{"compound": "triclinic HfO8TiZr2", "space_group": "P-1", "method": "AM05", "ΔH_mix relative to HfTi3O8 (C2/m) and HfZr3O8 (C2/m) [meV/atom]": 12.68}